Simulation summary

crystal; method; length of the breaking C-Cl bond in the transition state [Å]; TS imaginary mode frequency with a frozen slab (absolute value) [cm-1]; net adsorbate charge at the transition state from Bader analysis [e]; zero-point energy contribution to the forward activation barrier [eV]
surface reaction CH3Cl* → CH3* + Cl* over θ-CuAl2(101) (Al/Cu termination); rev-vdW-DF2; 2.18; 391; -0.41; -0.06